Task: estimate the vdW-DF2 result for CsSnFBr2 (P21/m).
Answer: atomic volume 34.6 Å^3/atom

Task: estimate the HSE06+BSE result for Ra2MgF6 (I4/mmm) (lattice fixed to that of Ba2MgF6).
Answer: refractive index at 589 nm including excitonic effects 1.641

Q: What does HSE06 give for GeSb4Se7 (P-3m1)?
A: The calculated minimum direct band gap is 0.374 eV.

Task: estimate the HISS result for rhombohedral LaAlO3.
Answer: calculated band gap 6.09 eV
Experiment gives it a band gap of 5.6 eV (perovskite).

Task: estimate the r²SCAN+rVV10 result for Mg2YRu2 (I4/mmm).
Answer: density of states N(E) averaged over approximately EF ± 0.2 eV 0.671 states/eV per atom, DOS spin polarization near EF -54.74 % and highest spin magnetic moment among all atomic sites 1.006 μ_B

Task: estimate the PBEsol result for BaAuSn (P63/mmc).
Answer: density of states N(E) averaged over approximately EF ± 0.2 eV 1.089 states/eV per atom, VRH shear modulus G 16.08 GPa, Hill-averaged Young's modulus 43.29 GPa, c11 89.95 GPa, c12 57.81 GPa and c13 32.69 GPa

Task: estimate the PBEsol result for Pb3ZnSe2Te2 (Amm2) (remark: without LO-TO splitting).
Answer: ω_max(Γ) 161 1/cm

Q: What does MS-PBEl give for ordered ZnS0.5Se0.25Te0.25 (Amm2)?
A: The atomic volume is 23.0 Å^3/atom.

Q: What does PBEsol give for PtCu5 (P4/mmm)?
A: The product of resistivity and electron mean free path along the c direction is 9.526 10⁻¹⁶ Ω m².

Q: What does r²SCAN+SOC give for TiCu2Ga (P4/mmm)?
A: The E_f is -0.17 eV atom⁻¹.

Task: estimate the r2SCAN result for W2InSi3 (P4mm) (remark: doubtful: two programs disagree under PBEsol).
Answer: mass density 10.40 g/cm3

Task: estimate the TM result for RhCu2In (P4/mmm).
Answer: atomic volume 14.0 Å^3/atom

Task: estimate the r2SCAN result for Pb6S2TeSe3 (Cm) (remark: doubtful).
Answer: directional harmonic mean hole mass ⟨1/mh*⟩⁻¹ 0.142 m_0

Task: estimate the r2SCAN result for ordered Sn0.5Ge0.5O2 (I-4m2) (under biaxial strain of -1.6% in the (001) plane).
Answer: strain-induced change in total energy 5.623 meV atom⁻¹ and mean biaxial stress (tension positive) -4.495 GPa

Task: estimate the PBEsol result for MgCdZn3S5 (R3m) (+2% uniaxial strain along [1-100]) (remark: without LO-TO splitting).
Answer: ω_max(Γ) 385 1/cm

Q: What does PET-OMat-S (machine-learned potential) give for CsNaCdSe2 (I-4m2)?
A: The bulk modulus K is 18 GPa.

Q: What does OFR2 give for YNiZn4 (P-6m2)?
A: The atomic volume is 15.5 Å^3/atom.

Task: estimate the LDA result for PdAuSn4 (P4/mmm).
Answer: calculated band gap 0.00 eV

Q: What does HSE06 give for ZnTlAlS3Te (P1)?
A: The calculated band gap is 1.77 eV.

Q: What does PBEsol give for La3TeS2 (P-3m1) (remark: without LO-TO splitting)?
A: The ω_max(Γ) is 265 1/cm.

Q: What does MS-PBEl give for ZnSiO3 (Pm-3m) (remark: doubtful: the gap is so narrow that the bands may be crossed or inverted)?
A: The calculated band gap is 0.09 eV.

Task: estimate the r2SCAN result for Y2HfO5 (C2/c).
Answer: static relative permittivity 18.2

Q: What does HSEsol give for Al3TaO7 (C2221)?
A: The calculated band gap is 4.52 eV.

Task: estimate the vdW-DF-cx result for Rb2ZnCl4 (I4/mmm).
Answer: bulk modulus K 27 GPa

Q: What does HSE06 give for Ca4BiTe2Br (I4/mmm) (at 2 GPa)?
A: The volumetric change is -5.159 %.

Task: estimate the PBEsol result for Ta4Al3 (P6/mmm).
Answer: E_f -0.19 eV atom⁻¹

Task: estimate the optB88-vdW result for MgY2ScN (P4/mmm) (remark: doubtful: it includes the strain energy of another functional's geometry).
Answer: E_f -0.89 eV atom⁻¹

Q: What does rVV10 give for VNIBr3 (P-1)?
A: The bulk modulus K is 16 GPa.

Task: estimate the r2SCAN result for NiSb2 (Fm-3m).
Answer: density of states N(E) averaged over approximately EF ± 0.2 eV 0.331 states/eV per atom and average Fermi velocity 5.726 10⁵ m/s

Q: What does PBEsol give for Al6C3Te2S (C2)?
A: The atomic volume is 17.4 Å^3/atom.

Task: estimate the r2SCAN result for SnGeSiO6 (P312) (-4.5% (0001) biaxial strain, out-of-plane dimension fixed).
Answer: calculated minimum direct band gap 4.766 eV

Task: estimate the SevenNet-0 (machine-learned potential) result for SrCu2SiS4 (I-42m).
Answer: E_f -0.89 eV atom⁻¹